DFT results

Compound  Space group  Functional  Result
HfZrAl2  P4/mmm  DFT (r2SCAN)  average net Bader charge per Hf atom 0.64 e; average net Bader charge per Zr atom 0.76 e; average net Bader charge per Al atom -0.70 e
CeHPo  P-6m2  DFT (r2SCAN)  number of electrons in occupied 6p states per Po atom 4.3; Po 6p-band center vs. VBM (occupied states) -2.35 eV
C17H19ClN2S  Pc  r²SCAN+rVV10  valence-band separation Ev1 − Ev2 0.00 eV
Ca2Mn2N3  C2/m  DFT (r2SCAN)  average net Bader charge per Ca atom 1.42 e; average net Bader charge per Mn atom 1.10 e; average net Bader charge per N atom -1.68 e
YPd6Au2  P42/mnm  DFT (r2SCAN)  bare plasma frequency ωpl 4.09 eV; root-mean-square Fermi velocity 5.53 ×10⁵ m/s; resistivity–mean free path product (ρλ) 18.2 ×10⁻¹⁶ Ω m²; minimum plasma frequency 3.53 eV; ωp,max 4.34 eV; best-axis ρλ 16.5 ×10⁻¹⁶ Ω m²
MgIn5  P-6m2  DFT (r2SCAN)  CIELAB lightness 97; color coordinate a* 0.00; b* 0.00; chroma in the CIE L*a*b* colour space 0.00
Hf4AuInC2  P-6m2  DFT (r2SCAN)  ΔHf -0.79 eV atom⁻¹
MgMn2GaO6  P1  r²SCAN+U  number of electrons in occupied 3d states per Mn atom 4.8; band center ε_3d − EF of occupied Mn states -4.66 eV; number of electrons in occupied 4s states per Ga atom 0.5; band center ε_4s − EF of occupied Ga states -6.93 eV; number of electrons in occupied 4p states per Ga atom 0.7; band center ε_4p − EF of occupied Ga states -5.17 eV
Fe5Rh3  Im-3m  DFT (r2SCAN)  ΔHf -0.21 eV atom⁻¹
ZrGa3  I4/mmm  DFT (r2SCAN)  average Bader volume per Zr atom 15.0 Å^3; average Bader volume per Ga atom 17.9 Å^3
MgFe4(PO4)4  P-1  r²SCAN+U  average Bader volume per Mg atom 4.9 Å^3; average Bader volume per Fe atom 10.6 Å^3; average Bader volume per P atom 2.8 Å^3; average Bader volume per O atom 16.9 Å^3
SrScIn  P63/mmc  DFT (r2SCAN)  cell volume per atom 30.0 A^3/atom